At the HSE06 + Boltzmann transport with a constant mean free path level, LuNi4P2 [P4_2/mnm] (r2SCAN-relaxed structure) (remark: the same calculation in r2SCAN missed its lab check) shows a normal Hall coefficient at 295 K (low field along a, negative for n-type conduction) of 4.00 ×10⁻¹⁰ m³/C, a RH (ordinary, B → 0, B ∥ c, T = 295 K, negative if electron-like) of 6.75 ×10⁻¹⁰ m³/C and an ordinary RH at 295 K (low-field limit, directional average, negative if electron-like) of 4.92 ×10⁻¹⁰ m³/C. At the r2SCAN with spin–orbit coupling + Boltzmann transport with a constant relaxation time level, orthorhombic Cu2GeSe3 [Imm2] (r2SCAN-relaxed structure, a < c < b) (remark: the same calculation in r2SCAN missed its lab check on Hall coefficients for a constant mean free path; it has a gap, or nearly one, in some functional, so may be no metal; a component's sign depends on the scattering that is assumed; so anisotropic that a polycrystal's value can lie far from the mean) shows a normal Hall coefficient at 295 K (low field along a, negative for n-type conduction) of -128 ×10⁻¹⁰ m³/C, an ordinary Hall effect (OHE) coefficient in a weak b-axis magnetic field at 295 K (negative for electrons) of -39.6 ×10⁻¹⁰ m³/C, a RH (ordinary, B → 0, B ∥ c, T = 295 K, negative if electron-like) of -148 ×10⁻¹⁰ m³/C and an ordinary RH at 295 K (low-field limit, directional average, negative if electron-like) of -105 ×10⁻¹⁰ m³/C.